Calculated properties

At the rev-vdW-DF2 level, an ordered monolayer of the sulfonic acid C6H6O3S (R-SO3H → RSO3* + H*, R = phenyl, H* on a surface anion) on uncoated rutile-phase SnO$_2$(110) (remark: not checked against measurements; sensitive to the slab's thickness; a small difference, which magnifies errors; at one density or more, not every molecule is bonded to the surface) shows a reaction energy ΔE$_r$ per molecule inserted into the monolayer (from 3.11 to 4.66 molecules/nm², negative if downhill) of -0.9 eV. At the rev-vdW-DF2 level, an ordered monolayer of the carboxylic acid C12H24O2 (R-COOH → RCOO* + ½ H2, R = undecyl) on bare RuAl(110) (remark: not checked against measurements; r2SCAN+rVV10's magnetism here may be an artefact; a small difference, which magnifies errors) shows a reaction energy ΔE$_r$ per molecule inserted into the monolayer (from 3.19 to 3.99 molecules/nm², negative if downhill) of -2.4 eV and a reaction energy ΔE$_r$ per molecule inserted into the monolayer (from 3.99 to 5.32 molecules/nm², negative if downhill) of -2.4 eV. According to rev-vdW-DF2, an ordered monolayer of the amine C12H27N (R-NH2 → RNH2*, R = dodecyl) on unmodified NiAl (110) surface (remark: not checked against measurements; a small difference, which magnifies errors) has a reaction energy ΔE$_r$ per molecule inserted into the monolayer (from 3.46 to 4.33 molecules/nm², negative if downhill) of -1.5 eV. According to rev-vdW-DF2, an ordered monolayer of the alcohol C4H10O (R-OH → RO* + H*, R = butyl, H* on a surface anion) on uncoated rutile-phase TiO$_2$(110) (remark: not checked against measurements; sensitive to the slab's thickness; a small difference, which magnifies errors; at one density or more, not every molecule is bonded to the surface; at one density or more, protons moved, so the layer isn't quite the equation's product) has a reaction energy ΔE$_r$ per molecule inserted into the monolayer (from 3.49 to 5.23 molecules/nm², negative if downhill) of -0.5 eV. According to r2SCAN+rVV10 on rev-vdW-DF2 geometries, an ordered monolayer of the sulfonic acid C6H6O3S (R-SO3H → RSO3* + H*, R = phenyl, H* on a surface anion) on bare tetragonal SrTiO3(001), SrO-ended (remark: not checked against measurements; a small difference, which magnifies errors; at one density or more, includes a rearrangement of the surface) has a reaction energy ΔE$_r$ per molecule inserted into the monolayer (from 3.30 to 4.95 molecules/nm², negative if downhill) of -2.2 eV. At the rev-vdW-DF2 level, an ordered monolayer of the thiol C6HF5S (R-SH → RS* + ½ H2, R = pentafluorophenyl) on clean Ta(110) (remark: not checked against measurements; a small difference, which magnifies errors; at one density or more, a packing with broken molecules is lower, so the layer may not last; at one density or more, a ring has leant over, and binds through its carbons) shows a reaction energy ΔE$_r$ per molecule inserted into the monolayer (from 3.26 to 3.72 molecules/nm², negative if downhill) of 0.0 eV. At the BEEF-vdW on rev-vdW-DF2 geometries level, an ordered monolayer of the alkyne C20H38 (R-C≡CH → RCC* + ½ H2, R = octadecyl) on clean Ir(111) (remark: not checked against measurements; a thicker slab probably binds a little more strongly; a small difference, which magnifies errors) shows a reaction energy ΔE$_r$ per molecule inserted into the monolayer (from 3.93 to 4.49 molecules/nm², negative if downhill) of -1.3 eV and a reaction energy ΔE$_r$ per molecule inserted into the monolayer (from 4.49 to 5.24 molecules/nm², negative if downhill) of -2.8 eV. At the BEEF-vdW on rev-vdW-DF2 geometries level, an ordered monolayer of the aminosilane C15H35NSi (O-H* + R-SiMe2(NMe2) → O-SiMe2R* + HNMe2, R = undecyl) on OH-terminated 4H-SiC(0001), one OH per outermost Si atom (remark: not checked against measurements; on the hexagonally stacked one of this polytype's two terraces; a small difference, which magnifies errors; at one density or more, the reference surface relaxed to a lower form) shows a reaction energy ΔE$_r$ per molecule inserted into the monolayer (from 2.44 to 3.05 molecules/nm², negative if downhill) of -0.8 eV.